Simulation summary

Calculations on Zn on B's site in cubic BAs (space group F-43m) (in its lowest form at each charge) with HSE06 hybrid DFT (remark: not checked against measurements) yield a triply degenerate eigenvalue of the elastic dipole tensor (q = -1, E_F = E_v, > 0 for dilatation of the crystal) of 13.2 eV.
With DD-r2SCAN, we obtain for a vacancy of Te in ZnTe (space group F-43m) (in its lowest form at each charge) (remark: not checked against measurements) a triply degenerate eigenvalue of the elastic dipole tensor (q = +2, E_F = E_v, > 0 for dilatation of the crystal) of 9.6 eV.
With HSE06 hybrid DFT, we obtain for an interstitial gallium atom in B3 AlAs (at the lowest point of the migration energy curve) (remark: not checked against measurements) a triply degenerate eigenvalue of the elastic dipole tensor (q = +1, E_F = E_v, > 0 for dilatation of the crystal) of 7.3 eV.
With DD-r2SCAN, we obtain for zinc substituting for gallium in GaSb-I (minimum-energy configuration at every charge state) (remark: not checked against measurements) a triply degenerate eigenvalue of the elastic dipole tensor (q = -1, E_F = E_v, > 0 for dilatation of the crystal) of -0.9 eV.
Calculations on selenium on a lattice site in Ge-I (minimum-energy configuration at every charge state) with HSE06 hybrid DFT yield a triply degenerate eigenvalue of the elastic dipole tensor (q = +2, E_F = E_v, > 0 for dilatation of the crystal) of 4.3 eV.
With HSE06 hybrid DFT, we obtain for Cr on Ga's site in zinc-blende GaP (space group F-43m) (in its lowest form at each charge) (remark: not checked against measurements) a triply degenerate eigenvalue of the elastic dipole tensor (q = +1, E_F = E_v, > 0 for dilatation of the crystal) of 0.2 eV.
Calculations on antimony substituting for gallium in zinc-blende GaAs (minimum-energy configuration at every charge state) with DD-r2SCAN yield a triply degenerate eigenvalue of the elastic dipole tensor (q = +1, E_F = E_v, > 0 for dilatation of the crystal) of 8.6 eV.
Calculations on Ir on Fe's site in bcc Fe (space group Im-3m) with RPBE (remark: this method missed its lab check) yield a one third of the trace of the isotropic elastic dipole tensor, Tr(P)/3 (positive if the defect expands the lattice) of 7.4 eV.
With r2SCAN meta-GGA, we obtain for hafnium on a lattice site in body-centered cubic Nb (remark: the same calculation in PBEsol missed its lab check) a one third of the trace of the isotropic elastic dipole tensor, Tr(P)/3 (positive if the defect expands the lattice) of 4.1 eV.
Calculations on tin substituting for zinc in zinc-blende ZnS (space group F4̄3m, no. 216) (minimum-energy configuration at every charge state) with HSE06 hybrid DFT (remark: not checked against measurements) yield a triply degenerate eigenvalue of the elastic dipole tensor (q = +1, E_F = E_v, > 0 for dilatation of the crystal) of 8.8 eV.
Calculations on Fe on Zr's site in rock-salt ZrN (space group Fm-3m) with GGA-PBEsol (remark: not checked against measurements) yield a one third of the trace of the isotropic elastic dipole tensor, Tr(P)/3 (positive if the defect expands the lattice) of -5.7 eV.